Crystal  Space group  Case  Theory  Remark  Result
CuBSSe  Cc  Te_S, 1/10 substitution  HSE06  -  computed largest Eg near the Fermi energy 2.315 eV; computed E_LUMO − E_HOMO 2.315 eV
PtGaAl4 (110) surface  I41/amd  8.4 Å slab  TASK  -  vacuum work function 4.4 eV
half-Heusler TiPtGe  F-43m  W substituting for Ti, 1 in 8  r2SCAN+D3(BJ)-ATM  -  net magnetic moment of the simulation cell (spin only) 1.99 μB; maximum atom-resolved spin moment 0.984 μB
Hf2N (dihafnium nitride)  Pnnm  (001)-oriented surface, 9.6 Å slab  PBEsol  -  surface energy σ 2.6 J m-2
TaFeB (10-10) surface  P-62m  10.2 Å slab  PBEsol  -  computed Eg 0.0 eV
TiTaMo2  Cmcm  -  PBEsol  -  K0 214 GPa
Cu3VS2Te2  Cmm2  Vac_Cu× (site 1 of 2), periodic cell with 32 atoms  PBEsol+DMFT  -  long-time d-shell moment in the paramagnet (maximum over sites) 0.053 μB; maximum instantaneous local moment of a d shell 1.796 μB
CsHIF7  P-1  (010) surface, 15.5 Å film  HSEsol+SOC  -  ionization potential 9.3 eV
tetragonal diiron boride  I4/mcm  As_Fe, 1/16 substitution  HSE06  doubtful: the cell isn't fully relaxed  electronic density of states near the Fermi level (within about 0.4 eV) 0.275 states/eV per atom; near-EF spin polarization -31.42 %; net magnetic moment of the simulation cell (spin only) 40.87 μB; maximum atom-resolved spin moment 3.075 μB
Rh3Ga  Pmmn  (100) surface, 4.4 Å film  r2SCAN+SOC  -  vacuum work function 4.8 eV
V5B2C  I4/mcm  -  PET-OMAD-S (machine-learned potential)  -  elastic tensor component C44 180.8 GPa; ν_VRH 0.212
Fe3Al2Si3  P-1  Pd_Fe (8-fold site), 1/12 substitution  r²SCAN  -  lattice parameter a 4.602 angstrom; cell parameter along the b axis 6.328 angstrom; c 7.468 angstrom; average distance from the dopant site to its 8 nearest neighbors 2.545 angstrom; change in average atomic volume 2.629 %
Sn2S3Te  -  sheet  r²SCAN  doubtful  ionization potential 5.9 eV
O3-cobalt dioxide  -  two-dimensional structure, 4-layer  r²SCAN  -  net spin moment 0.3 Bohr magnetons per atom
TiGaO3  R3c  -  HSE06  -  net spin moment 0.2 Bohr magnetons per atom
MgPdAuZn (110) surface  F-43m  6.6 Å slab  HSE06  -  vacuum work function 4.3 eV
stannite Cu2HgSiTe4  I-42m  Mn substituting for Si, 1 in 4  PBEsol  -  ΔE_sub 0.5 eV
TiAu2Al  Fm-3m  Cu substituting for Au, 1 in 16  r²SCAN  -  ΔE_sub 0.3 eV
sulphotsumoite (Bi3Te2S)  -  -  HSE06+D3(BJ)  -  computed E_LUMO − E_HOMO 0.039 eV
CoPdZn6  P4/mmm  V_Co×, periodic cell with 32 atoms  TASK  -  electronic density of states near the Fermi level (within about 0.4 eV) 0.388 states/eV per atom
CdZn3Se3Te (11-20) surface  P3m1  4.1 Å slab  HISS  -  computed direct band gap 3.823 eV
Ca2Mg4Zn  R-3m  -  PBEsol+D3(BJ)  -  electronic density of states near the Fermi level (within about 0.2 eV) 0.538 states/eV per atom
LiSr3NbO6  R-3c  Pt_Li, 1/4 substitution  LDA  doubtful: it includes the strain energy of another functional's geometry  ΔE_sub 4.7 eV
TaV3Co2  Fmm2  -  HSE06  -  cell volume per atom 13 Å³ per atom
PtIn2 (101) surface  I4/mcm  10.6 Å slab  AM05  doubtful  electronic density of states near the Fermi level (within about 0.2 eV) 0.460 states/eV per atom
In3Te4  R-3m  Ga_In (site 1 of 2), 1/12 substitution  r2SCAN+D3(BJ)  -  electronic density of states near the Fermi level (within about 0.4 eV) 0.213 states/eV per atom
Co2Pt  C2/m  -  BLYP  -  electronic density of states near the Fermi level (within about 0.2 eV) 1.137 states/eV per atom; near-EF spin polarization -62.48 %; maximum atom-resolved spin moment 1.703 μB
Ba2InSe4  P21/m  -  r²SCAN  -  electronic density of states near the Fermi level (within about 0.4 eV) 0.080 states/eV per atom
CaCoSb2  P4/nmm  -  PET-OMat-S (machine-learned potential)  -  elastic tensor component C44 5.26 GPa; ν_VRH 0.349
ScCuSSe  C2/m  (001) surface, 11.7 Å film  HSEsol  -  computed Eg 2.0 eV
NbWV2S5Te3  Pm  -  rev-vdW-DF2  -  optical reflectivity at a wavelength of 589 nm 41.29 %; real part of the complex refractive index at 589 nm 3.817; k (589 nm) 1.674; real part of the complex refractive index at 193 nm 1.502; k (193 nm) 1.805
Au5Ag  Cmmm  Mg_Ag, 1/6 substitution  r²SCAN  -  electronic density of states near the Fermi level (within about 0.4 eV) 0.258 states/eV per atom